Simulation summary

PBEsol predicts that non-polar orthorhombic (Pbcn) Hf0.5Zr0.5O2 with Se on 1.56% of the anion sites (stress-free, one quasi-random Hf16Zr16O63Se cell) (remark: not checked against measurements) has a shortest edge of the pseudocubic cell of 4.982 Å, a middle edge of the pseudocubic cell of 5.206 Å and a longest edge of the pseudocubic cell of 5.682 Å.
r²SCAN+rVV10 gives a wurtzite-phase ZnO (0001) layer between two grounded Re (0001) contacts (8 cation planes thick, hcp Re strained to fit the film, single domain) (remark: this method missed its lab check; an interface reacted; a band edge is near the Fermi level in r2SCAN+rVV10, so carriers may spill into the film; includes any change in the interface's bonding) a change in the electron barrier on polarization switching (pointing away from the electrode minus toward it) of -0.82 eV and an effective screening length of -0.040 Å.
r²SCAN-D4//ωB97X-D3(BJ) predicts that the gas-phase silylation MoCp2Cl2 + SiH4 → Mo(SiH3)CpCl2 + CpH (remark: not checked against measurements) has an activation enthalpy at 298 K (from separated reactants, triplet path) of 161.1 kJ/mol.
RPBE//r²SCAN+rVV10 gives the etch step (*Ge)2(*GeF)GeF + HF(g) → (*Ge)2GeF2 + *GeHF (HF breaking the Ge-Ge dimer bond) on (2×1)-reconstructed Ge(100) surface with each dimer atom capped by a single F (1.28 nm² cell) (remark: not checked against measurements) an adsorption energy before reaction (negative if bound) of -0.14 eV.
harmonic transition-state theory on rev-vdW-DF2 predicts that the reaction Ni(CH2CHCH2)(Cp)* → Ni(CH2CHCH2)* + (Cp)* on Si-terminated NiSi2(111) precovered with 5.2 CH2CHCH2 per nm² (1.15 nm² cell) (remark: this method missed its lab check on clean surfaces' barriers; counts from the reactant's rearranged layer; the top may be too high, as its layer is in a higher form than the reactant's; the search may have missed a lower arrangement of the layer; a lower path may have been missed; only an estimate, as no saddle converged; may be too fast, as any rise to the separated fragments isn't counted) has a log10 of the reaction probability per collision from the gas (300 °C, if the layer doesn't block it) of -36.9.
r2SCAN predicts that the Mo(In) defect in zinc blende indium phosphide (net spin 2 μB at charge +1 and 1 μB at charge 0) (remark: this method missed its lab check) has a transition level above valence band (+1/0) of 0.89 eV and a transition level below conduction band (+1/0) of 0.14 eV.
ωB97M-V/C-PCM//B3LYP-D4 gives the wet-etch reaction in which aqueous F⁻ breaks the Si-Si bond of silicon modeled as a Si(SiH3)(OH)2-SiH3 cluster (4 further explicit waters, etchant at 1 mol/L, associative path) (remark: this method missed its lab check; in ωB97M-V/SMD it lies below a neighboring minimum, so is no barrier from that side) a Gibbs energy of the third transition state relative to the separated reactants (H transfer, 25 °C) of 12.8 kJ/mol.
rev-vdW-DF2 predicts that interstitial hydrogen just below the silicon-terminated (021) surface of ZrSi2 (axes c < a < b, 1.6 H atoms/nm², most stable site up to 2.58 Å deep) (remark: this method missed its lab check on pure metals) has an absorption energy (H taken from gaseous ½ H2, negative if exothermic) of 0.34 eV and an energy relative to H on the surface of 0.82 eV.
PBE0-D3(BJ)/SMD//B3LYP-D4 predicts that the aqueous oxidation of the Si-Si bond of Si(SiH3)3-SiH3 (a cluster model of silicon) by H2O2 with F⁻ (3 further explicit waters, etchant at 1 mol/L, its parts already together, multistep oxidation) (remark: this method missed its lab check) has a Gibbs energy of the reactant complex relative to the separated reactants (25 °C) of 21.4 kJ/mol, a Gibbs energy of the intermediate relative to the separated reactants (with the bond broken and nothing in its place, 25 °C) of 40.5 kJ/mol, a Gibbs energy of the second transition state relative to the separated reactants (2 Si-O bonds form, O-O breaks and H transfer, 25 °C) of 88.2 kJ/mol and a Gibbs energy of the product complex relative to the separated reactants (25 °C) of -426.7 kJ/mol.
LAK on r²SCAN geometries gives an O atom (bonded to 3 Ga; 3.15 Å from the defect) at interstitial H (charge -1; as a hydroxyl; nearest metals Ga at 2.4 Å, Zn at 2.5 Å, Ga at 2.8 Å, In at 2.8 Å and Zn at 3.0 Å) in amorphous In-Ga-Zn-O (In:Ga:Zn = 1:4:1) (remark: such values missed their lab check; a learned potential made the glass; metals trap two of the electrons, and in HSE06 such forms are almost never as stable as charge +1) a quadrupole coupling C_Q of ¹⁷O of 4.72 MHz.
RPBE//rev-vdW-DF2 gives the reaction Ti(CH3)* + H* → Ti* + CH4* on Si/Ti-terminated C54-TiSi2(131) (axes a < b < c) (remark: the saddle is only one stage's, and another may be higher; DFT didn't follow the whole path) an activation barrier from the separately adsorbed reactants of 0.81 eV.
transition-state theory on HSE06-D3(BJ)//r²SCAN+rVV10 predicts that the etch step *Y + *OH + HCl(g) → *Y-Cl + H2O(g) (HCl turning OH into H2O; once the site has reacted with 1 HCl) on bare bixbyite Y2O3(111) (1.94 nm² cell) (remark: not checked against measurements) has a log10 of the rate of crossing the barrier in s⁻¹ (from the gas at 1 Torr, per free site, 25 °C) of 1.2, a log10 of the rate of crossing the barrier in s⁻¹ (from the gas at 1 Torr, per free site, 250 °C) of 1.9, a log10 of the rate of crossing the barrier in s⁻¹ (from the gas at 1 Torr, per free site, 600 °C) of 2.4, a log10 of the rate constant of crossing the barrier in s⁻¹ (from the adsorbed state, 25 °C) of 4.4, a log10 of the rate constant of crossing the barrier in s⁻¹ (from the adsorbed state, 250 °C) of 7.7 and a log10 of the rate constant of crossing the barrier in s⁻¹ (from the adsorbed state, 600 °C) of 9.4.